crystal	symmetry	case	method	remark	result
Cd₂P₆O₁₇	#14	O-site S (SO), atomic position 4e: 0.45, 0.64, 0.58	r2SCAN with HSE06 band edges	By its imaginary polar vibration the perfect crystal would distort at 0 K, and these numbers are for the undistorted form	no-phonon line energy for electron trapping by the defect in charge state +1 5.14 eV; Franck–Condon shift for electron capture at charge +1 1.73 eV; ⟨ħω⟩ (e⁻ capture, initial q = +1) 69 meV; classical electron capture barrier for charge state +1 1.67 eV; luminescence peak if a centre of charge +1 captures an electron radiatively 3.40 eV; FWHM at 300 K of the luminescence from electron capture by a centre of charge +1 0.87 eV
AgCd₂GaSe₄	#121	Se vacancy (VSe)	DD-RSH-CAM	-	transition level ε(0/2+) measured from the VBM 1.16 eV; transition level ε(0/2+) measured down from the CBM 0.78 eV
Ba₂PdH₄	#62	neutral Pd vacancy (VPd), under palladium-rich conditions	r2SCAN	-	E_form 1.28 eV
InNbO₄	#12	native In interstitial (Inᵢ), defect formation energy minimized over growth conditions	r2SCAN with HSE06 band edges	further charges may be stable	formation energy at the VBM for charge state +3 -7.84 eV; formation energy at the VBM for charge state +2 -4.71 eV; formation energy at the VBM for charge state +1 -2.34 eV